Simulation summary

Task: estimate the HSE12s result for Al5PAs2Sb2 in Imm2.
Answer: calculated E<sub>gap</sub> 1.6 eV